Computed values

cubic Y2O3 (Ia-3), Hf on Y's site, charge 0, spin 1/2, on the Y site with 6 O at a mean 2.28 Å, about C1 symmetry, nucleus: Hf with 6 O at 2.06 to 2.14 Å, part of the defect, 3.5 Å from the atom with the most spin; r2SCAN on HSE06 geometries; net spin on the atom (in its Voronoi cell): 0.005 electrons
4H-carborundum, Pd substituting for Si, 4H polytype, charge 0, spin 1, on the hexagonal site of Si, about Cs symmetry, nucleus: Si with 4 C at 1.85 to 1.90 Å, 3.11 Å from the atom with the most spin, mean of 2 alike; r2SCAN on HSE06 geometries (remark: the ground state is unsure); net spin on the atom (in its Voronoi cell): 0.014 electrons
ZB indium monophosphide, Mn substituting for In, charge -1, spin 5/2, about Td symmetry, nucleus: Mn with 4 P at 2.48 Å, part of the defect and with the most spin; DD-PBE0 on HSE06 geometries; net spin on the atom (in its Voronoi cell): 4.561 electrons
monoclinic HfO2 (P21/c), Sr on Hf's site next to interstitial H, charge 0, spin 1/2, about C1 symmetry, nucleus: Hf with 7 O at 2.02 to 2.44 Å, 2.03 Å from the atom with the most spin; r2SCAN on HSE06 geometries (remark: this charge is never the stable one); net spin on the atom (in its Voronoi cell): -0.014 electrons